Calculated properties

α-cristobalite SiO₂(101) surface with 4.9 single silanol groups/nm², reaction O-B(NMe2)2* + H2O → O-B(NMe2)(OH)* + HNMe2 (co-reactant's ligand exchange; following O-H* + B(NMe2)3 → O-B(NMe2)2* + HNMe2; the grafted B is bonded to one O of the surface), 1.63 nm² cell
functional: rev-vdW-DF2//r2SCAN+rVV10
remark: not checked against measurements
E(pre-reaction complex) − E(surface) − E(gas-phase reactant): -0.74 eV
reaction energy from separated reactants to separated products: -0.23 eV
ΔE_rxn (separated reactants → separated products, best site found): -0.53 eV
relative energy of the adsorbed product state before desorption (separated reactants = 0): -0.85 eV
desorption energy of the gas-phase product: 0.63 eV